Simulation summary

DFT (PBE) predicts that Ba$_{3}$HfTi$_{2}$O$_{9}$ [Amm2] (uniaxial strain ∥ [001]: -1%) has a lattice constant a of 4.100 Å, a lattice constant b of 17.34 Å, a lattice constant c of 5.739 Å, a density of 6.756 g/cm³, a mean distance to the nearest neighbour of 2.146 Å and a shortest distance from Hf to its first shell of neighbours of 2.052 Å.

DFT (PBEsol) predicts that Ti$_{3}$GeO$_{8}$ [Cm] has a lattice constant a of 10.33 Å, a lattice constant b of 3.743 Å, a lattice constant c of 7.467 Å, a density of 4.248 g/cm³, a mean distance to the nearest neighbour of 1.905 Å and a β of the conventional cell of 111.3 °.